When GaBiTeO6 [P312, No. 149] is calculated with DFT (LDA), the hole mass (harmonic mean over directions) is 0.609 m_e.

When BeAs2 [C2/c, No. 15] (+1.6% biaxial strain parallel to (001)) is calculated with LAK, the hole mass (harmonic mean over directions) is 0.220 m_e.